Computed values

[DFT (PBEsol)] rock-salt NaBr (Fm-3m), at 3 GPa: conduction-band effective mass = 0.30 m₀
[DFT (PBEsol)] Ti₃SrCa₂O₉ (Amm2, #38), -1.5% uniaxial strain along [100]: conduction-band effective mass = 0.66 m₀
[DFT (PBE)] GeSc2SeTe3 (Imm2): conduction-band effective mass = 0.47 m₀
[r2SCAN meta-GGA] SnHfSrBaO₆ (Pmmm, #47), -1.6% uniaxial strain along [010]: conduction-band effective mass = 0.37 m₀
[DFT-LDA] Al7As4Sb3 (R3m), +1% biaxial strain in the (0001) plane: conduction-band effective mass = 0.11 m₀
[r2SCAN+D3(BJ)] Ga₅PAs₄ (R3m, #160), +2% biaxial strain in the (0001) plane: conduction-band effective mass = 0.04 m₀
[r2SCAN meta-GGA] ZrTiO4 (I-4m2): conduction-band effective mass = 0.81 m₀
[DFT (PBE)] Cd₃MgS₂Te₂ (P3m1, #156) (remark: doubtful: the gap is so narrow that the bands may be inverted): conduction-band effective mass = 0.08 m₀
[LAK] HZO (HfZrO₄) (Pmmm, #47) (remark: doubtful): conduction-band effective mass = 0.81 m₀
[DFT (PBEsol)] ScYBN₃ (Imm2, #44): conduction-band effective mass = 0.44 m₀
[AM05] MoW₃O₁₂ (P4, #75), -3.6% biaxial strain in the (100) plane, other dimensions held: conduction-band effective mass = 0.22 m₀
[DFT-LDA] α-cristobalite silicon dioxide (P4₁2₁2, #92), +3% biaxial strain in the (110) plane, other dimensions held: conduction-band effective mass = 0.55 m₀; vs expt.: SiO2 (amorphous): electron mass 0.5 m_e (film, tunnelling effective mass, thermally grown thin oxide, Fowler-Nordheim tunnelling)